Compound; Space group; Case; Functional; Remark; E_surf [J/m²]
ordered NiGe0.75Si0.25; P21/m, #11; (10-2) face, non-spin-polarized; r2SCAN meta-GGA; -; 1.56
cubic antiperovskite NNi3Zn; -; (100) face, non-spin-polarized; GGA-PBEsol; -; 1.64
Fe2Ga; P4/mmm, #123; (001) face; r2SCAN meta-GGA; -; 1.84
AgAsLi2Sr2Te2; P63/mmc, #194; (0001) face; r2SCAN+rVV10; -; 0.36
Cs8FH7S4Se3; Pm, #6; (120) face; r2SCAN+rVV10; -; 0.25
CNTh2; R-3m, #166; (10-14) face; r2SCAN+rVV10; -; 1.21
AsO5V; Pnma, #62; (100) face; r2SCAN+rVV10; -; 0.74
Ca7CdSb16Zn16; C2/m, #12; (001) face; r2SCAN meta-GGA; -; 0.33
CaPbS2; P4/mmm, #123; (001) face; r2SCAN+rVV10; -; 0.47
CdIn2GeP4; I-42m; (103) surface; r2SCAN+rVV10; -; 0.90
ordered Hg2TiTe1.5S0.5; P3m1, #156; (0001) face; r2SCAN meta-GGA; -; 0.05
Ta2Ge3Si; P3112; (10-12) surface; r2SCAN meta-GGA; -; 1.56
C2TiV2; R-3m, #166; (01-15) face; r2SCAN meta-GGA; -; 2.26
B2Co2La; I4/mmm, #139; (105) face, non-spin-polarized; r2SCAN+rVV10; -; 2.20
InO4Pa; P2/c, #13; (110) face; r2SCAN meta-GGA; -; 1.20
N24Si7Sn5Zn12; P1, #1; (-111) face; r2SCAN meta-GGA; may be polar; 1.88
B6Mo3Ni20; C2/m, #12; (20-1) face, non-spin-polarized; r2SCAN meta-GGA; -; 2.50
Al2HgO6Si; C2, #5; (100) face; r2SCAN meta-GGA; -; 1.51
N21Ti19; Cm, #8; (010) face; r2SCAN meta-GGA; -; 1.38
O5SrV2; Pmmn, #59; (101) face; r2SCAN meta-GGA; -; 0.83
NaCoTiO4; P-1; (010) surface, another cut, no spin; r2SCAN meta-GGA; may be polar; 1.34
BeCd2Te4Zn; Pc, #7; (210) face; GGA-PBEsol; -; 0.29
Cd2F4Pb3S3; C2, #5; (025) face; r2SCAN meta-GGA; -; 0.40
O24Sc9Tl7; P-1, #2; (-311) face; r2SCAN meta-GGA; -; 0.87